{"formula": "Cu₂CdGeTeS₃", "sg": "No. 8", "xc": "r2SCAN meta-GGA", "√⟨u_a²⟩ of Cu at 298 K [Å]": 0.131, "r.m.s. amplitude of vibration of copper parallel to the b axis at 298 K [Å]": 0.131, "square root of the c-axis mean-square displacement (MSD) of Cu at 298 K [Å]": 0.130, "√⟨u_a²⟩ of Cd at 298 K [Å]": 0.119, "r.m.s. amplitude of vibration of cadmium parallel to the b axis at 298 K [Å]": 0.124, "square root of the c-axis mean-square displacement (MSD) of Cd at 298 K [Å]": 0.130}
{"formula": "SrSc₂(SeO₃)₄", "sg": "No. 2", "case": "Mn_Sc center, site 1e at 0.5 0.5 0, in the growth that favours it most", "xc": "r2SCAN with HSE06 band edges", "remark": "further charges may be stable", "formation energy with the Fermi level at midgap [eV]": 0.17}
{"formula": "Sc₂TiNi₉", "sg": "No. 123", "xc": "r2SCAN + spin-orbit coupling", "MCA constant [MJ/m³]": 0.0053, "MCA energy [meV per magnetic atom]": 0.0005}
{"formula": "Y7Ir2S2", "sg": "Imm2", "xc": "r2SCAN meta-GGA", "Ir-site Vzz [×10²¹ V/m²]": -30.3, "(Vxx − Vyy)/Vzz at the Ir site": 0.77, "magnitude of the Ir quadrupole coupling constant [MHz]": 598, "highest pure quadrupole resonance frequency of iridium [MHz]": 327}
{"formula": "Ir₄Si₅", "sg": "No. 11", "xc": "r2SCAN + spin-orbit coupling", "remark": "The undoped crystal's own electrons and holes change the coefficient by 10 μV/K or more up to 10²¹ per cm³ at 300 K, up to 10²¹ at 600 K and up to 10²¹ at 900 K, and the second set's often at heavier doping and lower temperature too. Those values, of which some even have their sign reversed, hang on the overlap, and on giving electrons and holes the same relaxation time. HSE06 gives these bands no gap", "Seebeck coefficient at zero doping and T = 600 K [μV K⁻¹]": -2, "Seebeck coefficient at zero doping and T = 900 K [μV K⁻¹]": -3}
{"formula": "Cu₂InAlSe₃S", "sg": "No. 1", "xc": "r2SCAN meta-GGA", "√⟨u_a²⟩ of Cu at 298 K [Å]": 0.133, "r.m.s. amplitude of vibration of copper parallel to the b axis at 298 K [Å]": 0.135, "square root of the c-axis mean-square displacement (MSD) of Cu at 298 K [Å]": 0.133, "√⟨u_a²⟩ of In at 298 K [Å]": 0.107, "r.m.s. amplitude of vibration of indium parallel to the b axis at 298 K [Å]": 0.106, "square root of the c-axis mean-square displacement (MSD) of In at 298 K [Å]": 0.105}
{"formula": "PaZrI₆", "sg": "No. 162", "xc": "r2SCAN+rVV10 shifted to the HSE06 gap", "linear absorption coefficient (direct transitions, 589 nm) [per μm]": 2.8}
{"formula": "SiO₂(101) (I4̄2d) on a trigonal CaCd₂Sb₂(101̄1) substrate", "xc": "r2SCAN+rVV10", "work of separation per unit area [J/m^2]": 0.46}